First-principles data

r2SCAN meta-GGA gives a neutral Sc vacancy in LiCoSc2 (Fm-3m) (32-atom cell) an electronic density of states near the Fermi level (within about 0.4 eV) of 0.731 states/eV per atom.

DFT-LDA gives HfMoZrTiO8 (P2) an electronic density of states near the Fermi level (within about 0.4 eV) of 0.355 states/eV per atom, a DOS spin polarization near E_F of 65.73 % and a maximum local spin moment of 1.299 μ_B.

DFT (PBEsol) gives substitutional Sb on the Ta site in Ta4Nb2N3 (C2/m) (dopant: Sb, 8.33%) an electronic density of states near the Fermi level (within about 0.4 eV) of 0.402 states/eV per atom.

DFT (PBE) predicts that substitutional vanadium on the Ta site in TaNbN2 (P-6m2) (1 in every 9 substituted) has an electronic density of states near the Fermi level (within about 0.4 eV) of 0.203 states/eV per atom.

r2SCAN meta-GGA gives substitutional N on the O site (next to 1 Ru and 2 Ti) in TiRuO4 (P-42_1m) (dopant: N, 12.5%) an electronic density of states near the Fermi level (within about 0.4 eV) of 0.490 states/eV per atom.

r2SCAN+SOC predicts that substitutional Zr on the Sc site in MgCu2-type ScAl2 (1 in every 8 substituted) has an electronic density of states near the Fermi level (within about 0.4 eV) of 0.469 states/eV per atom.

DFT (PBEsol) gives Ti2CuAl (Cmmm) an electronic density of states near the Fermi level (within about 0.4 eV) of 0.969 states/eV per atom, an isotropic shear modulus μ (Hill approximation) of 53.65 GPa, a VRH Young's modulus of 141.5 GPa and a Poisson's ratio (Hill) of 0.318.

DFT (PBE) predicts that a neutral P vacancy (site 2 of 2) in Ga5N2P2As (R3m) (40-atom cell) has an electronic density of states near the Fermi level (within about 0.4 eV) of 0.116 states/eV per atom.

DFT (PBEsol) predicts that B2 CoFe (Pm-3m) (remark: doubtful) has an electronic density of states near the Fermi level (within about 0.4 eV) of 0.696 states/eV per atom and a DOS spin polarization near E_F of -53.70 %.

r2SCAN meta-GGA predicts that substitutional As on the Si site (10-fold site) in CoNiSi4 (R-3m) (dopant: As, 25%) has an electronic density of states near the Fermi level (within about 0.4 eV) of 0.314 states/eV per atom.

r2SCAN meta-GGA predicts that Ti3VSi2Ge2 (Pmmm) (at a (001) biaxial strain of -1.6%, indices referred to the ordered structure's axes) has an electronic density of states near the Fermi level (within about 0.4 eV) of 0.593 states/eV per atom.

optB88-vdW gives a neutral Sr vacancy defect (next to 3 Ba and 9 Sr) in BaSr4 (R-3m) (supercell of 35 atoms) an electronic density of states near the Fermi level (within about 0.4 eV) of 1.339 states/eV per atom.

DFT (PBE) gives fcc Pd (remark: doubtful) an electronic density of states near the Fermi level (within about 0.4 eV) of 1.671 states/eV per atom.

optB88-vdW predicts that Nb3AlC2 (P63/mmc) has an electronic density of states near the Fermi level (within about 0.4 eV) of 0.295 states/eV per atom.

rev-vdW-DF2 predicts that neutral Te on the Sn site (next to 3 S and 3 Te) in Sn2S3Te (P3m1) (supercell of 24 atoms) (remark: doubtful) has an electronic density of states near the Fermi level (within about 0.4 eV) of 0.262 states/eV per atom.

optB88-vdW gives substitutional Zr on the Ta site in HfTaNbC3 (P3m1) (1 in every 4 substituted) an electronic density of states near the Fermi level (within about 0.4 eV) of 0.282 states/eV per atom.

DFT (PBE) predicts that Nb4Zn2AgAl6Si3 (Pmm2) has an electronic density of states near the Fermi level (within about 0.4 eV) of 0.368 states/eV per atom.

PBE+D3(BJ) gives substitutional Cl on the S site (site 4 of 7) in W2V2S7Se (Pm) (dopant: Cl, 14.3%) (remark: doubtful) an electronic density of states near the Fermi level (within about 0.4 eV) of 0.264 states/eV per atom.

DFT-LDA predicts that MnFe2NiB2 (Fmm2) has an electronic density of states near the Fermi level (within about 0.4 eV) of 0.864 states/eV per atom, a DOS spin polarization near E_F of 3.31 % and a maximum local spin moment of 1.923 μ_B.

DFT (PBE) gives substitutional Co on the Ni site in NbNiSi (F-43m) (dopant: Co, 12.5%) (remark: doubtful) an electronic density of states near the Fermi level (within about 0.4 eV) of 0.784 states/eV per atom.

DFT (PBEsol) predicts that Pb2ZrNbO6 (Fm-3m) has an electronic density of states near the Fermi level (within about 0.4 eV) of 0.363 states/eV per atom, an ω_max(Γ) of the simulation cell of 791.0 1/cm, an isotropic shear modulus μ (Hill approximation) of 53.99 GPa, a VRH Young's modulus of 147.1 GPa, a Poisson's ratio (Hill) of 0.362 and a polycrystalline longitudinal sound velocity of 5.510 km s⁻¹.

r2SCAN meta-GGA predicts that a neutral Sn vacancy defect (next to 1 Si and 3 Sn) in Sn2GeSi (R3m) (supercell of 28 atoms) has an electronic density of states near the Fermi level (within about 0.4 eV) of 0.236 states/eV per atom.

DFT (PBEsol) gives substitutional P on the Te site in MnNiSeTe (P3m1) (dopant: P, 25%) an electronic density of states near the Fermi level (within about 0.4 eV) of 0.655 states/eV per atom, a DOS spin polarization near E_F of 5.92 %, a total spin magnetic moment of the cell of 12.11 μ_B and a maximum local spin moment of 3.447 μ_B.

DFT (PBE) gives Co substituting for Fe in BaFe2Al9 (P6/mmm) (1 in 4) (remark: doubtful) an electronic density of states near the Fermi level (within about 0.4 eV) of 0.447 states/eV per atom.